Computed values

formula  system  functional  remark  result
a-InZnO (In:Zn = 1:2)  Zn atom (bonded to 4 O; 2.18 Å from the defect) at an O vacancy (charge +2; the missing O was bonded to 3 In and 2 Zn; nearest metals Zn at 2.2 Å, In at 2.4 Å, In at 2.4 Å, Zn at 2.4 Å and In at 2.6 Å)  HSE06 on r2SCAN geometries  such values missed their lab check; a learned potential made the glass  ⁶⁷Zn NQCC (C_Q) -12.8 MHz
rhombohedral yttrium oxyfluoride  Cu interstitial, under the most favourable growth conditions for the dopant, Δμ_Cu = 0 eV relative to the elemental phase  r2SCAN with HSE06 band edges  a lower state may be missing; not checked against measurements  formation energy in the +2 charge state with the Fermi level at the valence band maximum -1.83 eV; formation energy in the +1 charge state with the Fermi level at the valence band maximum -0.21 eV; formation energy in the 0 charge state with the Fermi level at the valence band maximum 5.40 eV; formation energy in the -1 charge state with the Fermi level at the valence band maximum 10.47 eV; defect formation enthalpy with the Fermi energy at midgap 3.11 eV